In2Pd3 in P-3m1 | r2SCAN | density: 9.624 g/cm³ | mean distance to the nearest neighbour: 2.713 Å | lattice constant a: 4.468 Å | lattice constant c: 5.479 Å | mean distance from the Pd site to its first shell of neighbours: 2.739 Å
NaIF in I4/mmm | HSE06 | density: 3.833 g/cm³ | mean distance to the nearest neighbour: 2.340 Å | lattice constant a: 3.825 Å | lattice constant c: 20.00 Å | mean distance from the I site to its first shell of neighbours: 2.636 Å